r2SCAN+D4 run on SbSeBr (space group P-3m1) finished: net spin moment = 0.0 μ_B/atom
r2SCAN+rVV10 run on CuHg₂Be₂InTe₆ (space group No. 5) finished: net spin moment = 0.0 μ_B/atom
rev-vdW-DF2 run on SiAsS (space group No. 2) finished: net spin moment = 0.0 μ_B/atom
r2SCANh run on NbCu₃Po₄ (space group No. 215) finished: net spin moment = 0.0 μ_B/atom
DFT (r2SCAN) run on Ba₂Sr₂NiCu₄Ga (space group No. 11) finished: net spin moment = 0.0 μ_B/atom
DFT (r2SCAN) run on Sr16PtTe15O64 (space group P2) (remark: the magnetic order is undecided) finished: net spin moment = 0.0 μ_B/atom
hybrid DFT (HSE06) run on Ac₂Hf₂O₇ (space group No. 227) finished: net spin moment = 0.0 μ_B/atom
r2SCAN+rVV10 run on Cs₂Mg₃S₄ (space group No. 72) finished: net spin moment = 0.0 μ_B/atom